Calculated properties

Ge<sub>2</sub>N<sub>6</sub>SiZn<sub>3</sub> in C2/m | LDA | energy of mixing from ZnSiN2 and ZnGeN2 in the R-3m structure: 9.649 meV/atom
GeN<sub>6</sub>Si<sub>2</sub>Zn<sub>3</sub> in C2/m | WC (remark: doubtful: it includes the strain energy of another functional's geometry) | energy of mixing from ZnSiN2 and ZnGeN2 in the R-3m structure: 11.10 meV/atom